Simulation summary

Sr2NiIrO6 (C2/m) / r²SCAN+U / lead of parallel spins over the best other order: -13 meV per magnetic atom
CaMn2F6 (P-3m1) / r²SCAN+U / lead of parallel spins over the best other order: -5 meV per magnetic atom
Mn3Pd (P-4m2) / r²SCAN / lead of parallel spins over the best other order: -207 meV per magnetic atom
K3O6V2 (I4/mmm) / r²SCAN+U / lead of parallel spins over the best other order: -55 meV per magnetic atom
GeMnN5Si2 (P2_1/m) / r²SCAN / lead of parallel spins over the best other order: -119 meV per magnetic atom
Mn2O6Si (Pnnm) / r²SCAN+U / lead of parallel spins over the best other order: -18 meV per magnetic atom
Fe10Ni7O24 (C2/m) / r²SCAN / lead of parallel spins over the best other order: -260.2 meV per magnetic atom
Cl14Ni2W3 (P-1) / r²SCAN+U+rVV10 / lead of parallel spins over the best other order: -118 meV per magnetic atom
Mn3O2Te (Ibam) / r²SCAN / lead of parallel spins over the best other order: -191 meV per magnetic atom
CLaMn2Si (Cmcm) / r²SCAN / lead of parallel spins over the best other order: -111 meV per magnetic atom
Fe21Ga7O40 (C2) / r²SCAN+U / lead of parallel spins over the best other order: -158 meV per magnetic atom
InO3Ru (Pnma) / r²SCAN / lead of parallel spins over the best other order: 20 meV per magnetic atom
AuC6Co2Ti6 (Cmme) / r²SCAN (remark: the magnetic order is undecided) / lead of parallel spins over the best other order: -3 meV per magnetic atom
CsFeO2 (P2_13) / HSE / lead of parallel spins over the best other order: -346 meV per magnetic atom
NiPd2 (P-3m1) / r²SCAN+rVV10 / lead of parallel spins over the best other order: -19 meV per magnetic atom
HfTi2O5 (Cmcm) / r²SCAN+U (remark: the magnetic order is undecided) / lead of parallel spins over the best other order: -4.3 meV per magnetic atom